HSE06 predicts that Sr2Ir3Cu (space group R-3m) has an electronic DOS in a window of about ±0.2 eV centered on the Fermi energy of 0.727 states/eV per atom.
r2SCAN-L gives Ta3Pd2 (space group I4/mmm) (+1% (001) biaxial strain) an electronic DOS in a window of about ±0.2 eV centered on the Fermi energy of 0.735 states/eV per atom and an average of the two in-plane principal stresses (tension taken as positive) of 2.629 GPa.
HSE06 predicts that La2RhTe (space group R-3m) has an electronic DOS in a window of about ±0.2 eV centered on the Fermi energy of 0.579 states/eV per atom and an average electron speed at the Fermi level of 4.760 10⁵ m/s.
r2SCAN predicts that TaN (space group Pm-3m) has an electronic DOS in a window of about ±0.2 eV centered on the Fermi energy of 0.693 states/eV per atom, an isotropically averaged Drude plasma energy of 4.870 eV and an orientation-averaged ρλ product of 8.441 10⁻¹⁶ Ω m².